a rutile vanadium dioxide(100) slab [No. 136] (9.2 Å thick film) was studied in GGA-PBE, where its surface formation energy equals 0.4 J m⁻².
an Al2RuN3(010) slab [No. 59] (8.3 Å thick film) was studied in GGA-PBE (remark: doubtful: it includes the strain energy of another functional's geometry), where its surface formation energy equals 1.1 J m⁻².
a LiAuTe4(010) slab [No. 13] (13.1 Å thick film) was studied in PET-OMat-S+D3(BJ) (machine-learned potential), where its surface formation energy equals 0.5 J m⁻².
a lithium tetrafluoroaluminate(110) slab [No. 215] (5.9 Å thick film) was studied in vdW-DF-cx, where its surface formation energy equals 0.5 J m⁻².
Within LDA, a tellurium(001) slab [No. 221] (9.6 Å thick film) (remark: doubtful: it includes the strain energy of another functional's geometry) is found to have a surface formation energy of 0.3 J m⁻².
a V2ScN2Br(11-20) slab [No. 187] (6.2 Å thick film) was studied in GGA-PBE, where its surface formation energy equals 0.6 J m⁻².
Within vdW-DF-C09, a TaAlLi4O6(010) slab [No. 38] (5.2 Å thick film) (remark: doubtful: it includes the strain energy of another functional's geometry) is found to have a surface formation energy of 0.8 J m⁻².
Within GGA-PBE, a Pd2ScNa(110) slab [No. 123] (4.6 Å thick film) is found to have a surface formation energy of 0.8 J m⁻².
Within GGA-PBE, a C40 chromium disilicide(0001) slab (8.5 Å thick film) (remark: doubtful) is found to have a surface formation energy of 1.9 J m⁻².
Within GGA-PBE, the (11-20) surface of CdHgSe2 [P3m1] (6.5 Å film) (remark: doubtful: it includes the strain energy of another functional's geometry) is found to have a surface formation energy of 0.2 J m⁻².
a gallium arsenide(110) slab (6.0 Å thick film) was studied in GGA-PBE (remark: doubtful: it includes the strain energy of another functional's geometry), where its surface formation energy equals 0.6 J m⁻². In the lab, it shows a surface energy of 0.87 J/m² ((110) face, fracture energy, fracture experiments).
Within LDA (VWN), a CdMg2O3(010) slab [No. 71] (4.4 Å thick film) (remark: doubtful: it includes the strain energy of another functional's geometry) is found to have a surface formation energy of 1.0 J m⁻².
The (001) surface of KFeSe2 [C2/c] (5.2 Å film) was studied in GGA-PBE (remark: not the ground state), where its surface formation energy equals 0.4 J m⁻².
an yttrium tetraboride(100) slab [No. 127] (7.0 Å thick film) was studied in r²SCAN (remark: doubtful: it includes the strain energy of another functional's geometry), where its surface formation energy equals 2.6 J m⁻².
Within GGA-PBE, the (010) surface of PtGe2 [Pnnm] (6.3 Å film) is found to have a surface formation energy of 1.0 J m⁻².
Within MEAM (force field), a Ni3Pd2(001) slab [No. 71] (20.3 Å thick film) is found to have a surface formation energy of 1.8 J m⁻².